At the hybrid DFT (HSE06) level, ordered Ga$_{0.4}$Al$_{0.2}$In$_{0.4}$N (space group R3m) shows an effective mass of electrons of 0.17 m0.

According to DFT (r2SCAN), Al$_{2}$NP (space group R3m) (under 5 GPa) (remark: without LO-TO splitting) has a highest Γ-point phonon frequency of 687 cm^-1.

At the MACE-MPA-0 (machine-learned potential) level, ordered Cs$_{0.5}$Rb$_{0.5}$LuO$_{2}$ (space group P$\bar{6}$m2) shows a modulus of rigidity (Hill average) of 50.31 GPa, an E$_{Hill}$ of 126.2 GPa, an elastic stiffness c11 of 186.7 GPa, an elastic stiffness c12 of 55.66 GPa, an elastic stiffness c13 of 32.78 GPa and an elastic stiffness c33 of 160.7 GPa.

According to DFT (PBEsol), TaAu2Cu (space group P4mm) has a density of states N(E) averaged over approximately E$_{F}$ ± 0.2 eV of 0.609 states/eV per atom, a modulus of rigidity (Hill average) of 47.62 GPa, an E$_{Hill}$ of 131.7 GPa, an elastic stiffness c11 of 248.4 GPa, an elastic stiffness c12 of 150.3 GPa and an elastic stiffness c13 of 167.6 GPa.